Compound & Space group & System & Theory & Remark & Result \\
\hline
monoclinic ZrO2 & - & N-N pair (N_O–N_O), charge +2, spin 1, on the O site with 3 Zr at a mean 2.09 Å and the O site with 3 Zr at a mean 2.09 Å, about C1 symmetry, nucleus: N with 1 N at 1.26 Å and 2 Zr at 2.23 to 2.28 Å, part of the defect and with the most spin & r²SCAN on HSE06 geometries & the ground state is unsure; the sign means little, as η is near 1 & ¹⁴N nuclear quadrupole coupling constant 0.71 MHz \\
a-SiO2 terminated by OH at an areal density of 4.1 nm⁻² & - & band of the rock of CH3 bonded to C (mixed with the rock of CH3 bonded to N; C-C stretch of CH3 bonded to C; the highest in wavenumber of 3 such; 3 modes per cell) at the reacting site before the step O-H* + O-Hf(NEtMe)3* → (O)2Hf(NEtMe)2* + HNEtMe (earlier: Hf(NEtMe)4 binds at O-H and loses NEtMe as HNEtMe), 1.5 nm² cell & r²SCAN+rVV10 & such values missed their lab check in r2SCAN+rVV10; one small patch, and a learned potential made the glass & minimum harmonic wavenumber among the band's modes 1071 cm⁻¹; maximum harmonic wavenumber among the band's modes 1083 cm⁻¹ \\
reaction Al(acac)I2* → AlI2* + acac* on Al/Cu-terminated θ-CuAl2(101) & - & acac: acetylacetonate & harmonic transition-state theory on rev-vdW-DF2 & this method missed its lab check on barriers; the path may rise further; a lower minimum than the products' lies just after the saddle; only an estimate, as no saddle converged & log10 of the reverse reaction rate per site in s⁻¹ at unit coverages and 300 °C 11.6 \\
Zr substituting for W in amorphous Ni55W45 & - & mean over sites & PBEsol on r²SCAN geometries & not checked against measurements; a learned potential made the glass; some hops end in hardly any well; only 1 site gave a value; sites were chosen for an easy hop of the host's atom & vacancy exchange barrier with a neighboring W vacancy 0.37 eV \\
BCl3 adsorbed on GaN(10-10), with one OH on each top Ga and one H on each top N & - & coverage 1.01 per nm², intact & r²SCAN+rVV10 & at best metastable, as a reacted form is lower in r2SCAN+rVV10; a bond of the surface opens & net Bader charge of the adsorbate 0.00 e; shift in the local vacuum level above the surface upon adsorption 1.18 eV \\
bixbyite In2O3 & #206 & Se atom occupying an O lattice site, net spin 1 μB at charge +3 and 0 μB at charge +2, in a metastable form at charge +2 & HISS & it has rearranged away from the named sites; one charge is never the lowest (negative U); such values missed their lab check & relaxation energy in charge state +3, from the equilibrium geometry of charge state +2 1.17 eV; S (q = +3, from the q = +2 geometry) 58; accepting-mode phonon energy ħΩ for charge state +3, along the +3/+2 configuration coordinate 17 meV; relaxation energy in charge state +2, from the equilibrium geometry of charge state +3 1.45 eV; S (q = +2, from the q = +3 geometry) 71; accepting-mode phonon energy ħΩ for charge state +2, along the +3/+2 configuration coordinate 18 meV \\
the reaction RuCl4* → RuCl3* + Cl* on Ru/Si-terminated CsCl-type RuSi(110) precovered with 6.2 Cl per nm² & - & 0.97 nm² cell & RPBE//rev-vdW-DF2 & the surface itself rearranges; the layer rearranges into a higher form than its reference, and a lower one may exist; an adsorbed state may be short-lived; the saddle has no imaginary mode on a rigid slab; the search may have missed a lower arrangement of the layer; the reactant is unbound in this method, so this means little; the top lies below the separated reactants or products & forward activation barrier from the adsorbed reactant -0.17 eV \\
(0001)-oriented β-Si3N4 with surface concentrations of 6.0 × 10¹⁴ OH/cm² and 6.0 × 10¹⁴ NH/cm² & - & surface O atom (bonded to Si, and to Hf of the adsorbate; accepting an H bond from N; 0.1 Å above the adsorbate-free surface's top heavy atom) beside reacted Hf(NEtMe)4 (turned into C12H33HfN4 (with H from the slab, on O)), coverage 0.67 per nm² & r²SCAN+rVV10 & the surface is metastable, as it has a lower form; other products may be lower & interatomic distance between bonded O and Si atoms 1.62 Å; bond length between surface O and adsorbate Hf 2.17 Å; H···A contact length of the accepted hydrogen bond (D = N) 1.85 Å \\
a-In–Ga–Zn–O with cation ratio In:Ga:Zn = 1:4:1 & - & O atom (neighbours Ga at 1.83 Å (which has 4 O), Ga at 1.97 Å (5 O), In at 2.16 Å (5 O); 3.82 Å from the defect) at an O vacancy (charge 0; the missing O was bonded to 1 Ga and 2 Zn; nearest metals Zn at 1.5 Å, Ga at 1.7 Å, Zn at 1.9 Å, Ga at 3.2 Å and In at 3.6 Å) & HSE06 on r²SCAN geometries & such values missed their lab check; a learned potential made the glass; includes a lasting rearrangement of the glass & C_Q(¹⁷O) 4.47 MHz; EFG tensor asymmetry 0.39 \\
outward hopping of atomic F at the Nb(110) facet & - & 1.6 F atoms/nm², from its most stable site 2.15 to 4.3 Å deep to that up to 2.15 Å deep & rev-vdW-DF2 + harmonic transition-state theory & not checked against measurements & lg(k/s⁻¹) at 200 °C 3.7; lg(k/s⁻¹) at 300 °C 5.3; lg(k/s⁻¹) at 400 °C 6.4 \\
a-In–Ga–Zn–O with cation ratio In:Ga:Zn = 5:1:3 & - & metal with a share of the trapped electrons at an O vacancy holding one H (charge -1; with two electrons trapped on metals) & LAK on r²SCAN geometries & such values missed their lab check; a learned potential made the glass; most sites may ionize in a larger cell; most sites are probably less stable than at charge +1 & ⁷¹Ga QCC magnitude (C_Q), avg. of 4 sites where the metal is Ga 16.4 MHz; minimum absolute ⁷¹Ga quadrupolar coupling constant C_Q among 4 sites where that atom is Ga 14.1 MHz; max abs(C_Q) of ⁷¹Ga for 4 sites with Ga as that atom 19.2 MHz; 1σ variability of the ⁷¹Ga QCC magnitude (C_Q) among 4 Ga sites 2.2 MHz \\
indium gallium oxide (amorphous, 1 In per 5 Ga) & - & O atom (bonded to 1 In and 2 Ga; 2.97 Å from the defect) at interstitial H (charge -1; as H on metal; nearest metals Ga at 1.5 Å, In at 2.2 Å, Ga at 2.7 Å, Ga at 3.1 Å and Ga at 3.2 Å) & DFT (r2SCAN) & not checked against measurements; a learned potential made the glass; usually not the lowest form at this charge; without the cell's charged background, about 0.2 eV higher per unit of positive charge; with the core hole its sign may differ & O 1s XPS binding energy shift (initial-state approximation) referenced to the mean of all O sites in the defect-free film 0.34 eV; initial-state O 1s core-level binding energy shift relative to the same atom in the defect-free structure 0.00 eV \\
NbC & Fm-3m & Au migration by the vacancy mechanism, on Nb's site, paired with a vacancy of Nb & RPBE on r²SCAN geometries & not checked against measurements; the ideal crystal is unstable in this method; the host rearranges differently round the pair and the lone vacancy & vacancy–solute binding energy, positive for attraction 1.31 eV \\
h-BN & - & vacancy-B pair (V_N–B_N), at the measured lattice, charge 0, spin 1/2, about Cs symmetry, nucleus: B with 1 N at 1.49 Å and 1 B at 1.63 Å, 1.63 Å from the atom with the most spin & r²SCAN on HSE06 geometries & - & spin density integrated over the atom's Voronoi cell 0.224 electrons \\
AuAl & P21/m & interstitial Cl, having pushed one Au off its site, cell with β = 92° & r²SCAN + defect scattering theory & not checked against measurements; less reliable, as a host atom has left its site; may depend on the cell's size & Δρ_0,avg/c in the dilute limit 30.4 μΩ cm per at.%; residual resistivity increase per at.% of defects along [100], dilute limit 38.5 μΩ cm per at.%; residual resistivity increase per at.% of defects along [010], dilute limit 32.8 μΩ cm per at.%; Δρ_0,c per at.% in the dilute limit 19.8 μΩ cm per at.% \\
indium gallium oxide (amorphous, 1 In per 1 Ga) & - & O atom (bonded to 1 In and 2 Ga; 2.66 Å from the defect) at an O vacancy holding one H (charge +1; as H on metal; the missing O was bonded to 2 In and 2 Ga; nearest metals Ga at 1.6 Å, In at 2.2 Å, In at 2.3 Å, Ga at 2.6 Å and Ga at 3.6 Å) & LAK on r²SCAN geometries & such values missed their lab check; a learned potential made the glass & C_Q(¹⁷O) 5.42 MHz \\
Hf(CH2) bound to the Si-terminated (210) face of HfSi (unit cell with b < c < a) & - & - & rev-vdW-DF2 & - & net Bader charge of the adsorbate 0.18 e; adsorption-induced work function shift Δφ for a surface area of 1.07 nm² per adsorbate -0.38 eV; highest unscaled harmonic adsorbate frequency ω_max 3022 cm⁻¹ \\
amorphous InGaZnO4 & - & O atom (neighbours Ga at 1.81 Å (which has 4 O), In at 2.17 Å (5 O), In at 2.21 Å (6 O); 3.6 Å from the defect) at an O vacancy with one H 4.1 Å away (charge 0; as H on metal; the missing O was bonded to 2 In, 1 Ga and 1 Zn; the metals nearest to the vacant site are In at 1.9 Å, In at 2.1 Å, Zn at 2.2 Å, Ga at 3.3 Å and Ga at 3.4 Å) & HSE06 on r²SCAN geometries & a learned potential made the glass; it may ionize in a larger cell; this form is never the stable one in HSE06 & spin-up minus spin-down s-electron count in the atomic PAW sphere 0.007 electrons; p spin population ρ_p inside the atom's PAW sphere 0.056 electrons \\
HfO2/Si(001) & - & O atom (bonded to 1 Si at 1.64 Å and 2 Hf at 2.26 to 2.39 Å; 3.0 Å from the defect's centre; 1.4 Å into the amorphous HfO2 from the interface) at an O vacancy with added F (charge +1; 0.5 Å into the amorphous HfO2 from the interface) in a stack & HSE06 ΔSCF & atoms' shifts narrowly missed their lab check; one small model of the interface & change in the same atom's O 1s binding energy on introducing the defect 0.36 eV \\
substrate-free ZrO2 film 6 cation layers thick, cut parallel to the (001) plane of the monoclinic P21/c crystal & - & 2×1 cell, bare, doped with 1 Si for Zr per 54 Å² cell, dopants in the second cation layer & LDA on r²SCAN+rVV10 geometries & the same calculation in r2SCAN+rVV10 missed its lab check; the doped film is only metastable with the dopants in the middle & ΔE_seg of Si from the film centre (favourable if < 0) -0.384 eV per Si \\
reconstructed bare m-HfO2 (001), with O swapped for 2 F at 11.4 nm⁻² & - & recoil ejection of HfF4 from the surface, kick along the outward normal to the group HfF4 as a whole with ligands that it shared with its neighbours, which has 2 Hf-O, 1 Hf-F and 4 F-Hf bonds to the surface and whose Hf lies 1.22 Å below the highest atom, 1.06 nm² cell at 0 K & r²SCAN molecular dynamics & not checked against measurements; may be off, as the trajectory didn't conserve energy well & outward translational energy of desorbed HfF4 (estimated, 19.1 eV recoil) 0.99 eV \\
water-induced Si–O bond scission in aqueous SiF3-OSi(OH)3 (a molecular model of SiO2) & - & 1 further explicit water, in pure water, associative path & ωB97M-V/SMD//B3LYP-D4 & this method missed its lab check; the vibrations don't confirm a saddle & gas-phase ΔE_el part of the activation Gibbs energy at 25 °C 25.5 kJ/mol; implicit-solvent correction to the activation free energy at 25 °C -30.9 kJ/mol; ZPE contribution to ΔG‡ at 25 °C 10.0 kJ/mol; thermal correction to ΔH‡ at 25 °C (ZPE not included) -6.5 kJ/mol; -TΔS term in the Gibbs free energy barrier at 25 °C 51.4 kJ/mol \\
clean (111) surface of Al & - & reaction Co(C5H5)(CO)* → Co(C5H5)* + CO* (further dissociation; following CoCp(CO)2 → Co(C5H5)(CO)* + CO*; the grafted Co is bonded to three Al of the surface), 1.10 nm² cell & r²SCAN+rVV10 & not checked against measurements & reaction energy, E(products) − E(reactants) 0.42 eV; reaction energy for forming the product at the most favorable site found 0.17 eV \\
missing O atom with S added, near the boundary of amorphous HfO2 on amorphous In2O3 & - & 2.4 Å into the amorphous In2O3 from interface 1 & DFT (r2SCAN) & one site in one model; a metastable level in HSE06; the glass itself may hold the carrier; the passivant doesn't stay bonded at the defect; includes a wider rearrangement of the stack; the same calculation in HSE06 missed its lab check & Fermi level above the amorphous In2O3 VBM at which charge states +5 and +4 have equal formation energy 0.63 eV \\
F diffusion toward the bulk at the Mo(111) surface & - & 1.9 F atoms/nm², from its most stable site up to 2.15 Å deep to that 2.15 to 4.3 Å deep & r²SCAN+rVV10 + harmonic transition-state theory on rescaled rev-vdW-DF2 geometries and vibrations & not checked against measurements & lg(k/s⁻¹) at 200 °C 4.4; lg(k/s⁻¹) at 300 °C 5.8; lg(k/s⁻¹) at 400 °C 6.7 \\
single Ta adatom at a triangular-microfacet step edge (B step) on the (111) face of Pd & - & - & DFT-PBEsol & the same calculation in r2SCAN+rVV10 missed its lab check on barriers; the adatom is metastable, as it's lower once it enters or rearranges the surface; the program warned about an electronic state & barrier to adatom hopping along the ascending step edge, on the lower terrace side 0.374 eV \\
tetragonal SrTiO3 & #140 & Mn atom occupying a Ti lattice site, charge -2, spin 5/2, about Ci symmetry, nucleus: Mn with 6 O at 2.08 to 2.09 Å, part of the defect and with the most spin & PBEsol on HSE06 geometries & some of the distortion may be the host's own & spin density integrated over the atom's Voronoi cell 4.177 electrons \\
a Ga vacancy near the interface of Al2SiO5 on GaN(0001) & - & 6.1 Å into the GaN from interface 1, the Ga face, (0001), of GaN against Al2SiO5, at a site bonded to 4 N & hybrid DFT (HSE06) & one site in one model; this method missed its lab check & energy of the 0/-1 transition level relative to the valence-band edge of GaN 1.31 eV; energy from the 0/-1 defect transition level up to the GaN CBM 1.90 eV; Fermi level above the amorphous Al2SiO5 VBM at which charge states 0 and -1 have equal formation energy 2.09 eV; trap depth below the conduction band of amorphous Al2SiO5, 0/-1 transition 3.62 eV; energy of the -1/-2 transition level relative to the valence-band edge of GaN 1.75 eV; energy from the -1/-2 defect transition level up to the GaN CBM 1.46 eV \\
CuAu-ordered GaAlAs2 & P-4m2 & Rh on Al's site, an ordered alloy & DFT (r2SCAN) & - & Rh–As nearest-neighbour bond length for charge +2 2.37 Å; Rh dopant offset from the lattice site at q = +2 0.06 Å; Rh–As nearest-neighbour bond length for charge +1 2.39 Å; Rh dopant offset from the lattice site at q = +1 0.04 Å; Rh–As nearest-neighbour bond length for charge -1 2.43 Å; Rh dopant offset from the lattice site at q = -1 0.01 Å \\
bare Cu(111) & - & reaction Ti(NMe2)3* → Ti(NMe2)2* + NMe2* (further dissociation; following Ti(NMe2)4 → Ti(NMe2)3* + NMe2*; the grafted Ti is bonded to three Cu of the surface), 0.88 nm² cell & rev-vdW-DF2//r²SCAN+rVV10 & not checked against measurements; a structure isn't fully relaxed; the saddle may be that of another motion & activation barrier 1.63 eV; ΔE‡_rev 0.09 eV \\
ferroelectric Pca2_1 Hf0.5Zr0.5O2(001) film sandwiched between W(110) electrodes under short-circuit conditions & - & 8 cation planes thick, ordered alloy, bcc W strained to fit the film, abrupt single-domain model, polarization counted from cubic fluorite, with Sc in place of all the outermost cations and 1/2 O removed for each outermost cation at its top interface, polarized toward the top interface & r²SCAN+rVV10 & not checked against measurements; the film became distorted at an interface & zero-field out-of-plane polarisation of the structure at the film centre, referenced to the cubic fluorite phase 47.8 μC cm⁻²; electric displacement at the centre of the film 46.2 μC cm⁻²; out-of-plane strain ε_zz in the middle of the film (vs. bulk at the same in-plane lattice constants) 0.1 %; average out-of-plane polar cation–anion displacement in the bulk 0.29 Å \\
slab model of the tetragonal Hf0.5Zr0.5O2 (112) surface (P42/nmc, free-standing, 8 cation layers) & - & indexed on a 3.6 × 3.6 × 5.2 Å cell, Hf and Zr in alternate planes, with 1 × (O replaced by NH) on each face per 37 Å² cell & HSE06 on r²SCAN+rVV10 geometries & not checked against measurements; it may have no barrier to the lower form; sensitive to the arrangement of H; only metastable; the k-mesh can miss a band edge & average ionization potential of the two surfaces 6.56 eV; mean electron affinity of the two faces 1.36 eV; calculated band gap (counting any surface states) 5.21 eV \\